Simulation summary

In2S3 (space group Pbcn, No. 60) by hybrid DFT (HSE06) -> calculated lowest direct bandgap 1.494 eV [expt.: In2S3 (β, I41/amd): smallest direct gap 2.0 eV (300 K, optical)]
RbCl2F (space group P4/mmm) by LAK -> calculated lowest direct bandgap 3.088 eV